Compound & Space group & System & Functional & Remark & Result & lab value \\
\hline
Mg$_2$C$_3$ & #12 & Al-on-Mg substitution ($\mathrm{Al_{Mg}}$), 1 of 24 replaced & r2SCAN meta-GGA & - & lattice parameter a 4.703 angstrom; unit cell dimension b 4.654 angstrom; unit cell dimension c 5.104 angstrom; average distance from the dopant site to its 6 nearest neighbors 2.236 angstrom; relative change in mean atomic volume -0.437 % & - \\
double perovskite Sr2AlTaO6 & Fm-3m & Se substituting for Ta, 1 in 4 & r2SCAN meta-GGA & - & lattice parameter a 7.763 angstrom; average distance from the dopant site to its 6 nearest neighbors 1.927 angstrom; relative change in mean atomic volume -0.930 % & - \\
Y2ZrInO & P4/mmm & - & r2SCAN meta-GGA & - & lattice parameter a 4.843 angstrom; unit cell dimension c 4.400 angstrom & - \\
AlB2-type ScB2 & P6/mmm & Ga substituting for Sc, 12.5% Ga & r2SCAN meta-GGA & - & lattice parameter a 3.121 angstrom; unit cell dimension c 3.521 angstrom; average distance from the dopant site to its 12 nearest neighbors 2.536 angstrom; relative change in mean atomic volume -1.461 % & - \\
TaCoSi & #216 & Zr-on-Ta substitution ($\mathrm{Zr_{Ta}}$), 1 of 8 replaced & r2SCAN meta-GGA & - & lattice parameter a 5.614 angstrom; average distance from the dopant site to its 4 nearest neighbors 2.488 angstrom; relative change in mean atomic volume 1.200 % & - \\
TaNb$_2$WS$_8$ & #187 & - & r2SCAN+D3(BJ) & - & lattice parameter a 3.288 angstrom; unit cell dimension c 24.55 angstrom & - \\
SiO$_2$ & #36 & - & HSE06 hybrid DFT & - & lattice parameter a 8.618 angstrom; unit cell dimension b 10.31 angstrom; unit cell dimension c 8.857 angstrom & - \\
AuCu I & - & Li-on-Au substitution ($\mathrm{Li_{Au}}$), 1 of 16 replaced & r2SCAN meta-GGA & - & lattice parameter a 2.830 angstrom; unit cell dimension c 3.599 angstrom; average distance from the dopant site to its 12 nearest neighbors 2.709 angstrom; relative change in mean atomic volume -0.765 % & - \\
NbW3S7Se & Cm & - & r2SCAN+D3(BJ) & - & lattice parameter a 25.30 angstrom; unit cell dimension b 3.227 angstrom; unit cell dimension c 5.593 angstrom & - \\
orthorhombic MgGeN$_2$ & - & Ir-on-Ge substitution ($\mathrm{Ir_{Ge}}$), 1 of 8 replaced & r2SCAN meta-GGA & - & lattice parameter a 5.555 angstrom; unit cell dimension b 6.613 angstrom; unit cell dimension c 5.196 angstrom; average distance from the dopant site to its 4 nearest neighbors 2.000 angstrom; relative change in mean atomic volume 1.662 % & - \\
NbIr3 & Pm-3m & - & r2SCAN meta-GGA & - & lattice parameter a 3.899 angstrom; crystal density 18.75 g/cm^3; mean distance to the closest neighbouring atom 2.757 angstrom; minimum interatomic distance 2.757 angstrom & a = 3.89 Å (L1_2), density 18.8 g/cm³ (L12) \\
CrN & #139 & Mn-on-Cr substitution ($\mathrm{Mn_{Cr}}$), 1 of 16 replaced & r2SCAN meta-GGA & - & lattice parameter a 2.942 angstrom; unit cell dimension c 4.125 angstrom; average distance from the dopant site to its 6 nearest neighbors 2.064 angstrom; relative change in mean atomic volume 0.018 % & - \\
chalcopyrite AgGaS$_2$ & #122 & Sc-on-Ag substitution ($\mathrm{Sc_{Ag}}$), 1 of 16 replaced & r2SCAN meta-GGA & - & lattice parameter a 5.760 angstrom; unit cell dimension c 10.45 angstrom; average distance from the dopant site to its 4 nearest neighbors 2.535 angstrom; relative change in mean atomic volume 0.729 % & - \\
Ba$_2$MgRuO$_6$ & #225 & Mn-on-Ru substitution ($\mathrm{Mn_{Ru}}$), 1 of 4 replaced & r2SCAN meta-GGA & not the ground state & lattice parameter a 8.031 angstrom; average distance from the dopant site to its 6 nearest neighbors 1.927 angstrom; relative change in mean atomic volume -0.898 % & - \\
SrFeSn$_3$ & #42 & - & DFT (PBEsol) & - & lattice parameter a 6.721 angstrom; unit cell dimension b 6.725 angstrom; unit cell dimension c 10.74 angstrom; crystal density 6.836 g/cm^3; mean distance to the closest neighbouring atom 2.671 angstrom; average bond length from Fe to its 5 closest atoms 2.509 angstrom & - \\
PtCu3 & Pm-3m & Mg substituting for Pt, 1 in 8 & r2SCAN meta-GGA & - & lattice parameter a 3.687 angstrom; average distance from the dopant site to its 12 nearest neighbors 2.619 angstrom; relative change in mean atomic volume 0.345 % & - \\
Ca4RhAg3 & R-3m & - & r2SCAN meta-GGA & - & lattice parameter a 5.113 angstrom; unit cell dimension c 24.97 angstrom & - \\
CsNa2TaS4 & I-42m & - & DFT (PBEsol) & - & lattice parameter a 7.220 angstrom; unit cell dimension c 8.816 angstrom; crystal density 3.527 g/cm^3; mean distance to the closest neighbouring atom 2.558 angstrom; average distance between each S atom and its closest neighbour 2.276 angstrom & - \\
SnZrGe$_2$O$_7$ & #5 & - & HSE06 hybrid DFT & - & lattice parameter a 7.204 angstrom; unit cell dimension b 8.807 angstrom; unit cell dimension c 4.861 angstrom & - \\
Pt$_2$AgB & #11 & - & r2SCAN meta-GGA & - & lattice parameter a 2.886 angstrom; unit cell dimension b 5.597 angstrom; unit cell dimension c 7.009 angstrom; crystal density 15.25 g/cm^3; mean distance to the closest neighbouring atom 2.333 angstrom; conventional unit cell angle β 101.8 degrees & - \\
Ba3ZrRu2O9 & P63/mmc & Mn substituting for Ru, 1 in 4 & r2SCAN meta-GGA & - & lattice parameter a 5.787 angstrom; unit cell dimension c 14.27 angstrom; average distance from the dopant site to its 6 nearest neighbors 1.925 angstrom; relative change in mean atomic volume -0.512 % & - \\
Y$_6$In$_3$O$_2$ & #139 & - & r2SCAN meta-GGA & - & lattice parameter a 4.686 angstrom; unit cell dimension c 24.66 angstrom; crystal density 5.580 g/cm^3; mean distance to the closest neighbouring atom 2.578 angstrom; minimum interatomic distance 2.337 angstrom & - \\
In$_3$Se$_4$ & #215 & Al-on-In substitution ($\mathrm{Al_{In}}$), Al doping level: 4.17% & DFT (PBEsol) & - & lattice parameter a 5.937 angstrom; average distance from the dopant site to its 4 nearest neighbors 2.417 angstrom; relative change in mean atomic volume -0.750 % & - \\
SrPbSe$_2$ & #123 & - & r2SCAN meta-GGA & - & lattice parameter a 4.404 angstrom; unit cell dimension c 6.236 angstrom & - \\